Computed values

## Mg3Hg2Se5 in I-4m2
HSE06 + spin-orbit coupling results
undoped Seebeck coefficient with scattering by density of states (900 K): -747 μV/K